Within a learned potential, the cesium germanide Cs3Ge (space group #217) is found to have an energy of the lowest competing structure found in a search relative to this crystal (both relaxed with a machine-learning potential, not DFT) of -85 meV per atom.
the sodium indium antimonide NaInSb2 (space group #113) was studied in a learned potential, where its energy of the lowest competing structure found in a search relative to this crystal (both relaxed with a machine-learning potential, not DFT) equals -9 meV per atom.